Calculated properties

C3Hf3N3TiZr2 [#157] by DFT-PBEsol => formation energy -1.30 eV per atom
Na2NbO6Sb [#225] by DFT-PBE => formation energy -2.04 eV per atom